Calculated properties

Crystal & Space group & Functional & Energy of formation [eV per atom] \\
\hline
NaLiRa2Ag2As4 & C222 & SCAN+rVV10 & -0.70 \\